Computed values

Formula	Case	Theory	Remark	Result
gas-phase ion-pair formation e⁻ + InMe2(hfac) → InMe2⁺ + hfac⁻ + e⁻	hfac: hexafluoroacetylacetonato	PBE0-D3(BJ)//ωB97X-D3(BJ)	not checked against measurements	Eth (thermochemical, 0 K) 6.16 eV
individual Cl atom on a suspended, defect-free hexagonal bilayer SiO2 membrane	-	transition-state theory on RPBE-D3(0) on r2SCAN+rVV10 geometries	not checked against measurements; the atom probably desorbs more easily than it passes; rough, by a factor of ten or more; no tunnelling	log10 of the jump frequency in s⁻¹ from the landing site over the through-membrane barrier at 25 °C -5.1; log10 of the jump frequency in s⁻¹ from the landing site over the through-membrane barrier at 400 °C 3.9
hexafluoroacetylacetone (enol) adsorbed on Si(100)-(2×1), with one H on each dimer atom	coverage 0.85 × 10¹⁴ cm⁻², molecular state	HSE06-D3//r2SCAN+rVV10	not checked against measurements; at best metastable, as a reacted form is lower in r2SCAN+rVV10	adsorption energy, defined as E(adsorbate/surface) − E(surface) − E(free adsorbate) -0.37 eV
wurtzite-type Al0.75Sc0.25N containing O at 6.25% of anion sites and charge-balancing cation vacancies at 2.08% of cation sites	(0001) film, εxx = εyy = -1%, single SQS cell (Al35Sc12N45O3)	r2SCAN+rVV10	not checked against measurements	unit-cell dimension a 3.189 Å; lattice parameter c 5.047 Å
dissociation of TaCl4(OH)⁻ into TaCl3(OH) and Cl⁻ in the gas phase	-	ωB97M-V//ωB97X-D3(BJ)	not checked against measurements	fragmentation energy at 0 K 2.61 eV
the reaction SiH3* → SiH2* + H* on Si-terminated Mo5Si3(110)	-	rev-vdW-DF2	-	stretched Si-H bond length in the TS geometry (bond breaking) 1.83 Å; rigid-slab imaginary frequency at the first-order saddle point, given as a positive number 157 1/cm; net adsorbate charge at the transition state from Bader analysis -0.13 e; ZPE correction to Ea,fwd -0.06 eV
non-crystalline In–Ga–Zn oxide with [In]:[Ga]:[Zn] = 2:1:1	O atom (bonded to 1 In, 1 Ga and 1 Zn; 3.29 Å from the defect) at interstitial H (charge -1; as H on metal; nearest metals In at 1.7 Å, Zn at 2.3 Å, Ga at 3.0 Å, In at 3.4 Å and In at 3.4 Å)	r2SCAN	such values missed their lab check; a learned potential made the glass; usually not the lowest form at this charge	¹⁷O quadrupolar coupling constant C_Q 5.20 MHz; quadrupolar asymmetry 0.46
clean (10-10) surface of AlN	reaction Ga (adatom) + Al (top layer) → Ga (top layer) + Al (adatom) (incorporation of an adatom), periodic surface cell, 1.23 nm²	RPBE//r2SCAN+rVV10	not checked against measurements	reaction energy for incorporation (negative = exothermic) 1.57 eV
gas-phase dissociative electron attachment e⁻ + MoCp2F2 → MoCpF2⁻ + Cp	-	ωB97M-V//ωB97X-D3(BJ)	not checked against measurements	Eth (thermochemical, 0 K) 1.16 eV
(111)-oriented polar orthorhombic ZrO2 (space group Pca2_1) between short-circuited molybdenum-terminated MoN(0001) electrodes	6 cation planes thick, NiAs-type MoN strained to fit the film, abrupt single-domain model, polarization counted from cubic fluorite, at the interface that the polarization points toward	r2SCAN+rVV10	not checked against measurements; the film became distorted at an interface	distance along the interface normal from the film's last cations to the 1st electrode layer 2.70 Å; corrugation of the electrode plane nearest the film 0.22 Å; Bader charge summed over the near half of the electrode, per interface area 1.24 e/nm²; average net charge on the film's outermost oxygen atoms from Bader analysis -1.31 e; height of the film's outermost O atom relative to its last cation plane 1.12 Å
non-crystalline In–Ga–Zn oxide with [In]:[Ga]:[Zn] = 3:2:1	O atom (bonded to 3 In; 3.72 Å from the defect) at an O vacancy holding two H (charge 0; as two H on metals; the missing O was bonded to 2 In and 1 Zn; nearest metals In at 2.0 Å, Zn at 2.3 Å, In at 2.4 Å, Ga at 2.8 Å and Ga at 3.4 Å)	r2SCAN	not checked against measurements; a learned potential made the glass; with the core hole its sign may differ	initial-state oxygen 1s core-electron binding energy minus its mean value in the film without defects -0.28 eV; initial-state oxygen 1s core-electron binding energy minus that of the same atom without the defect 0.32 eV
Ti-doped Σ11 (332)[1-10] symmetric tilt grain boundary in bcc Mo	Γ = 1/0.93 atoms/nm²	r2SCAN	only its sign was checked against measurements	Δ(2γ_int) per solute atom in the Rice-Wang model, solute at its most stable site on either fracture surface (negative = embrittling) -0.25 eV; Δ(2γ_int), solute at its most stable site on either fracture surface -0.04 J m-2